formula, space group, theory, result
Hf3MoC4, R-3m, r2SCAN meta-GGA, electric field gradient Vzz at Mo -7.50 ×10²¹ V/m²; molybdenum electric field gradient (EFG) asymmetry parameter 0.00; modulus of the molybdenum nuclear quadrupole coupling e²Qq/h 3.99 MHz; highest Mo NQR frequency 1.20 MHz
Li2HgSiO4, I-42m, HSE06 hybrid DFT, calculated electronic band gap 2.73 eV
DyTeI, "Pmmn, no. 59", r2SCAN+rVV10, in-plane electron mass 0.60 m_0; density of states effective mass for electrons 1.5 m_0; NC (300 K) 4.5e+19 per cm³; ΔE to next CB 0.00 eV; hole effective mass mh* 0.53 m_0; hole effective mass parallel to the layers 0.35 m_0
YZrAu4Zn2, P4/mmm, r2SCAN meta-GGA, Y 4d PDOS per atom integrated over occupied states 2.5; EF-referenced center of mass of the occupied Y 4d partial DOS -2.92 eV; Zr 4d PDOS per atom integrated over occupied states 3.4; EF-referenced center of mass of the occupied Zr 4d partial DOS -2.78 eV; Au 5d PDOS per atom integrated over occupied states 9.6; EF-referenced center of mass of the occupied Au 5d partial DOS -5.03 eV
C6H3N3O9, "P21, no. 4", r2SCAN+rVV10 shifted to the HSE06 gap, refractive index in the long-wavelength limit 1.92; electronic part of the relative permittivity (εel) 3.68; n(589 nm) 2.03; long-wavelength birefringence 0.465; Δn(589 nm) 0.563; Abbe's number 9.6
La2Ni3ZnSn4, "P-4m2, no. 115", r2SCAN meta-GGA, CIELAB lightness L* 73; CIE a* 0.00; CIE b* 2; chroma C* 2
LaPd9In2, "P4/mmm, no. 123", r2SCAN meta-GGA, "unscreened plasma energy of the conduction electrons 3.35 eV; minimum principal-axis bare plasma energy ħω_p,min 2.61 eV; solar absorptance αs (opaque) 42 %; visible light transmission (VLT) through a 10 nm film 18 %; width of the hyperbolic region 0.00 eV; ⟨ε2^inter⟩ (800–2500 nm) 38"
C4H8CoO7, "P-1, no. 2", r2SCAN+U+rVV10, modulus of elasticity in shear 14.0 GPa; modulus of elasticity in tension 37.2 GPa; negative ratio of transverse to axial strain 0.33; theoretical density 2.07 g/cm³; inverse volume compressibility 31.0 GPa; universal elastic anisotropy index 4.2